First-principles data

PbMgSc₂O₅ (Cmcm) was studied in r²SCAN, where its net magnetic moment μ equals 0.00 Bohr magnetons per atom.